Computed values

- Co5Si3 (P63/mcm), neutral Co-site vacancy (VCo) (8-fold site), 32-atom cell, Co-rich: HSE06 (remark: doubtful: it includes the strain energy of another functional's geometry) formation energy -1.05 eV
- TiNbCSn (P-3m1), neutral Nb on the Ti site (NbTi), 32-atom cell, from the pure elements: PET-OMat-S (machine-learned potential) formation energy 0.54 eV
- ordered PtS0.75Te1.25 (P3m1), neutral Pt-site vacancy (VPt) (site 4 of 4), 36-atom cell, from the pure elements: HSE06+D3(BJ) (remark: doubtful: it includes the strain energy of another functional's geometry) formation energy 3.27 eV
- LaZnSi (P63/mmc), neutral Si self-interstitial (Si_i), 36-atom cell, from the pure elements: r2SCAN+SOC (remark: doubtful: it includes the strain energy of another functional's geometry) formation energy 1.06 eV
- Sc3ZrSn2 (P-4m2), neutral Zr-site vacancy (VZr), 24-atom cell, from the pure elements: r2SCAN+SOC formation energy 1.54 eV
- Nb3Ni (Pm-3n), neutral Ni-site vacancy (VNi), 32-atom cell, Ni-rich: HSE06 (remark: doubtful: it includes the strain energy of another functional's geometry) formation energy 3.42 eV
- Nb5TiC6 (C2/m), neutral C-site vacancy (VC) (site 2 of 2), 36-atom cell, from the pure elements: r2SCAN+SOC (remark: doubtful: it includes the strain energy of another functional's geometry) formation energy 0.40 eV
- Pt2CuAl6 (Immm), neutral Pt on the Cu site (PtCu), 36-atom cell, from the pure elements: r2SCAN formation energy -2.31 eV